gaseous V(NMe2)4 by PBE0-D3(BJ) → coordination bond length V-N, central atom to ligand 1.858 angstrom, partial charge on the central V from IAO population analysis 1.29 e, atoms-in-molecules (AIM) charge of the central V atom 1.95 e
gaseous V(NEtMe)4 by PBE0-D3(BJ) → coordination bond length V-N, central atom to ligand 1.860 angstrom, partial charge on the central V from IAO population analysis 1.28 e, atoms-in-molecules (AIM) charge of the central V atom 1.95 e
gaseous V(NMe2), name: (dimethylamido)vanadium by ωB97X-D3(BJ) → R_V–N 1.867 angstrom